Computed values

Q: What does DFT-r2SCAN give for Sc3InGa2 (P4/mmm)?
A: The unscreened plasma frequency is 3.55 eV, the vF,rms is 4.10 ×10⁵ m/s, the ρλ is 18.0 ×10⁻¹⁶ Ω m², the smallest principal plasma frequency is 2.73 eV, the max. plasma freq. is 3.89 eV and the product of bulk resistivity and mean free path (ρ0λ) along the optimal axis is 15.1 ×10⁻¹⁶ Ω m².

Q: What does DFT-r2SCAN give for triclinic Ba3Fe3N5 (barium iron nitride) (P-1)?
A: The C45 is 5.8 GPa, the C46 is -5.1 GPa and the C56 is -4.5 GPa.

Q: What does DFT-r2SCAN give for orthorhombic Ca3Rh2Ge2 (calcium rhodium germanide) (Pbcm)?
A: The unscreened plasma frequency is 1.83 eV, the vF,rms is 2.83 ×10⁵ m/s, the ρλ is 45.5 ×10⁻¹⁶ Ω m², the smallest principal plasma frequency is 1.05 eV, the max. plasma freq. is 2.24 eV and the product of bulk resistivity and mean free path (ρ0λ) along the optimal axis is 33.9 ×10⁻¹⁶ Ω m².

Task: estimate the DFT-r2SCAN result for tetragonal Mg-Hf-Rh-Zn compound MgHfRh4Zn2 (P4/mmm).
Answer: bulk modulus K 177 GPa

Task: estimate the DFT-r2SCAN result for tetragonal Mn-Fe-Ru compound MnFe2Ru (I4/mmm).
Answer: interband contribution to ε2 at 3 eV 22 and interband contribution to ε2 at 5 eV 8.1

Q: What does DFT-r2SCAN give for orthorhombic Ca-Au-In compound Ca4Au10In3 (Cmce)?
A: The computed band gap including spin-orbit coupling is 0.00 eV.

Q: What does r2SCAN+U give for scheelite-type europium(II) molybdate?
A: The site-averaged Eu spin moment (incl. induced contributions) is 6.99 μ_B.

Q: What does DFT-r2SCAN give for rhombohedral Hf-Ir-Sn compound Hf6IrSn (R-3)?
A: The 5d-projected electron count per Hf site in the occupied bands is 3.1, the occupied Hf 5d band center relative to the Fermi level is -1.94 eV, the 5d-projected electron count per Ir site in the occupied bands is 7.8, the occupied Ir 5d band center relative to the Fermi level is -3.43 eV, the 5s-projected electron count per Sn site in the occupied bands is 1.2 and the occupied Sn 5s band center relative to the Fermi level is -8.39 eV.

Q: What does DFT-r2SCAN give for YNbB3 (P21/m)?
A: The unscreened plasma frequency is 3.19 eV, the vF,rms is 4.52 ×10⁵ m/s, the ρλ is 23.3 ×10⁻¹⁶ Ω m², the smallest principal plasma frequency is 2.11 eV, the max. plasma freq. is 3.98 eV and the product of bulk resistivity and mean free path (ρ0λ) along the optimal axis is 14.8 ×10⁻¹⁶ Ω m².

Task: estimate the r2SCAN shifted to the HSE06 gap + spin-orbit coupling result for orthorhombic Ba2BiAlTe5 (barium bismuth aluminum telluride) (Cmc2_1).
Answer: refractive index along the a axis at 589 nm 3.51, refractive index along the b axis at 589 nm 3.55 and real part of the refractive index for E ∥ c at 589 nm 3.65

Task: estimate the DFT-r2SCAN result for LaMgSi (P4/nmm).
Answer: unscreened free-carrier plasma energy ħω_p 2.10 eV, smallest eigenvalue of the unscreened plasma frequency tensor 1.81 eV, lowest plasmon energy 13.06 eV, percentage of solar radiation absorbed by an opaque slab 51 %, luminous transmittance T_lum for a 10 nm thin film 19 % and width of the photon-energy range with hyperbolic dispersion 0.00 eV

Q: What does r2SCAN+rVV10 give for monoclinic KAgZrTeSe2 (P2_1/m)?
A: The unscreened plasma frequency is 0.21 eV, the vF,rms is 1.59 ×10⁵ m/s, the smallest principal plasma frequency is 0.10 eV, the max. plasma freq. is 0.31 eV and the product of bulk resistivity and mean free path (ρ0λ) along the optimal axis is 965 ×10⁻¹⁶ Ω m².

Q: What does r2SCAN+U give for FeAu2InO6 (C2/c)?
A: The average Fe Bader charge is 1.94 e, the average Au Bader charge is 1.21 e, the average In Bader charge is 1.98 e and the average O Bader charge is -1.06 e.

Q: What does DFT-r2SCAN give for rhombohedral SrIrAs2 (strontium iridium arsenide) (R-3m)?
A: The average Sr Bader charge is 1.39 e, the average Ir Bader charge is -0.50 e and the average As Bader charge is -0.44 e.

Q: What does DFT-r2SCAN give for orthorhombic Rb2C3O3N3H (Cmcm)?
A: The average volume of rubidium atoms by Bader partitioning is 25.4 Å³, the average volume of carbon atoms by Bader partitioning is 4.5 Å³, the average volume of oxygen atoms by Bader partitioning is 16.7 Å³, the average volume of nitrogen atoms by Bader partitioning is 15.8 Å³ and the average volume of hydrogen atoms by Bader partitioning is 2.3 Å³.

Task: estimate the r2SCAN+rVV10 result for monoclinic hafnium(IV) chloride (P2/c).
Answer: C11 22.4 GPa, C12 7.0 GPa, C13 6.7 GPa, C22 22.0 GPa, C23 8.1 GPa and C33 40.6 GPa

Task: estimate the DFT-HSE06 result for Sr2RhIr3Ge4 (P-4m2).
Answer: computed energy gap 0.0 eV

Task: estimate the DFT-r2SCAN result for orthorhombic Sc5Se4S (Immm).
Answer: luminous transmittance T_lum for a 10 nm thin film 77 %, width of the photon-energy range with hyperbolic dispersion 0.00 eV and average imaginary part of the interband relative permittivity (800–2500 nm) 6.3

Q: What does DFT-r2SCAN give for tetragonal Sc-Zr-Nb compound ScZr2Nb (P4/mmm)?
A: The formation energy per atom is 0.1 eV/atom.

Task: estimate the DFT-r2SCAN result for BaSrYCu4O8 (Amm2).
Answer: average volume per atom 13 Å³/atom

Task: estimate the DFT-r2SCAN result for hexagonal Ti-Mn-Sn compound Ti6MnSn2 (P-62m).
Answer: logarithmic volume derivative of the magnetic moment 5.51 and bulk modulus (K) 111 GPa

Q: What does DFT-r2SCAN give for hexagonal Sc-Pd-Sn compound Sc6PdSn2 (P-62m)?
A: The worst-axis ρ0λ is 82.9 ×10⁻¹⁶ Ω m² and the spin polarization of the current is 21 %.

Task: estimate the r2SCAN+rVV10 result for C22H16F6O2S2 (P-1).
Answer: bulk modulus K 12 GPa

Task: estimate the DFT-r2SCAN result for tetragonal NdOsSi3 (neodymium osmium silicide) (I4mm).
Answer: interband contribution to ε2 at 3 eV 15 and interband contribution to ε2 at 5 eV 11